r2SCAN on r2SCAN+rVV10 geometries run on La in place of Hf at the 180° domain wall on (100) in polar orthorhombic (Pca21) HfO2, with the tetragonal pattern kept and the polar layers in register, charge -1, defect at (0, 0, 0) of the non-polar parent's cell, one defect per 51 Å² of wall (remark: not checked against measurements; uncorrected for its images' field, which can attract the wall) finished: size of its energy difference between the two domains = 0.008 eV
LDA on r2SCAN+rVV10 geometries run on substitutional Y on the Hf site with a paired O vacancy at the 180° domain boundary on the (100) plane in polar Pca2₁ Hf0.5Zr0.5O2, unchanged tetragonal pattern, no offset of the polar layers, alternating (001) cation layers, defect complex of charge +1 at (0, 0, 0) and (0.25, -0.25, -0.25) in the nonpolar parent's unit cell, 3-coordinated O site, one complex per 51 Å² of domain wall (remark: not checked against measurements; uncorrected for its images' field, which can attract the wall) finished: size of its energy difference between the two domains = 0.231 eV
HSE06 on r2SCAN+rVV10 geometries run on substitutional Al on the Zr site with a paired O vacancy at the 180° domain boundary on the (100) plane in polar Pca2₁ ZrO2, tetragonal mode preserved across the wall, polar layers in registry, q = +1, defect pair at (0, 0, 0) and (0.25, -0.25, 0.25) in the nonpolar parent cell, 3-fold coordinated O site, one pair per 51 Å² of wall (remark: not checked against measurements; the defect partly reverses its neighbours; uncorrected for its images' field, which can attract the wall) finished: size of its energy difference between the two domains = 0.123 eV
r2SCAN on r2SCAN+rVV10 geometries run on O vacancy at the 180° domain wall on (010) in polar orthorhombic (Pca2₁) HfO2, tetragonal mode preserved across the wall, polar layers in registry, charge state +2, defect at (0.25, 0.75, 0.25) in the nonpolar parent cell, 3-fold coordinated O site, one defect per 53 Å² of wall (remark: not checked against measurements; uncorrected for its images' field, which can attract the wall) finished: size of its energy difference between the two domains = 0.020 eV